First-principles data

hexagonal hafnium osmium germanide HfOsGe (P-62m) | r²SCAN + SOC (remark: not checked against measurements; the lattice has imaginary phonons at 295 K in one or more functionals) | ballistic conductance per unit area across the (0001) plane 0.754 ×10¹⁵ S/m² | ballistic conductance per unit area across the (10-10) plane 0.222 ×10¹⁵ S/m² | ballistic conductance per unit area across the (11-20) plane 0.221 ×10¹⁵ S/m² | ballistic conductance per unit area across the (10-11) plane 0.656 ×10¹⁵ S/m² | ⟨G/A⟩ in the ballistic limit, averaged over all plane normals 0.463 ×10¹⁵ S/m²
ReCoB (Pnma) | LAK (remark: not checked against measurements; the lattice has imaginary phonons at 295 K in one or more functionals) | ballistic conductance per unit area across the (001) plane 0.500 ×10¹⁵ S/m² | ballistic conductance per unit area across the (100) plane 0.375 ×10¹⁵ S/m² | ballistic conductance per unit area across the (010) plane 0.740 ×10¹⁵ S/m² | ballistic conductance per unit area across the (110) plane 0.667 ×10¹⁵ S/m² | ballistic conductance per unit area across the (101) plane 0.434 ×10¹⁵ S/m² | ballistic conductance per unit area across the (011) plane 0.692 ×10¹⁵ S/m²
orthorhombic intermetallic CaNiIn4 (Cmcm) | DFT (PBEsol) (remark: not checked against measurements) | ballistic conductance per unit area across the (111) plane 0.534 ×10¹⁵ S/m² | ⟨G/A⟩ in the ballistic limit, averaged over all plane normals 0.482 ×10¹⁵ S/m²
orthorhombic intermetallic LiIr3 (Imm2) | RPBE (remark: not checked against measurements) | ballistic conductance per unit area across the (001) plane 0.816 ×10¹⁵ S/m² | ballistic conductance per unit area across the (100) plane 1.15 ×10¹⁵ S/m² | ballistic conductance per unit area across the (010) plane 0.697 ×10¹⁵ S/m² | ballistic conductance per unit area across the (110) plane 1.13 ×10¹⁵ S/m² | ballistic conductance per unit area across the (101) plane 1.08 ×10¹⁵ S/m² | ballistic conductance per unit area across the (011) plane 0.822 ×10¹⁵ S/m²
hexagonal intermetallic ZrPtGa (P-62m) | RPBE (remark: not checked against measurements; the lattice has imaginary phonons at 295 K in one or more functionals) | ballistic conductance per unit area across the (0001) plane 0.513 ×10¹⁵ S/m² | ballistic conductance per unit area across the (10-10) plane 0.0695 ×10¹⁵ S/m² | ballistic conductance per unit area across the (11-20) plane 0.0690 ×10¹⁵ S/m² | ballistic conductance per unit area across the (10-11) plane 0.444 ×10¹⁵ S/m² | ⟨G/A⟩ in the ballistic limit, averaged over all plane normals 0.263 ×10¹⁵ S/m²
MoPt2-type WPt2 | DFT (r2SCAN) (remark: not checked against measurements) | ballistic conductance per unit area across the (001) plane 0.518 ×10¹⁵ S/m² | ballistic conductance per unit area across the (100) plane 1.21 ×10¹⁵ S/m² | ballistic conductance per unit area across the (010) plane 0.736 ×10¹⁵ S/m² | ballistic conductance per unit area across the (110) plane 1.06 ×10¹⁵ S/m² | ballistic conductance per unit area across the (101) plane 1.16 ×10¹⁵ S/m² | ballistic conductance per unit area across the (011) plane 0.697 ×10¹⁵ S/m²